Simulation summary

| Crystal | Space group | System | Method | Result |
|---|---|---|---|---|
| Cd4SiSe6 | Cc | - | perturbation theory (r2SCAN) | electronic permittivity, as AMSET was given it 6.6 |
| Tm2Ta3Ge4 | P2_1/c | - | r2SCAN, from the optical spectrum | plasma energy of the free electrons 2.68 eV |
| ZrCuSiAs-type LaZnAsO | - | temperature: 300 | r²SCAN | lattice thermal conductivity in its best direction at 300 K by the Boltzmann equation in r2SCAN 7.61 W/(m K); mean lattice thermal conductivity with one isotope of each element at 300 K by the Boltzmann equation in r2SCAN 6.17 W/(m K); share of the heat-carrying phonons' scattering that is by four-phonon collisions in r2SCAN at 300 K 7.3 %; free path beyond which half of the heat is carried at 300 K by the Boltzmann equation in r2SCAN 21.2 nm; lattice thermal conductivity along a at 300 K by the Boltzmann equation in r2SCAN 7.61 W/(m K); lattice thermal conductivity along b at 300 K by the Boltzmann equation in r2SCAN 7.61 W/(m K) |
| NbSe5 | Cmcm | - | r2SCAN+D4 | energy of formation -0.5 eV per atom |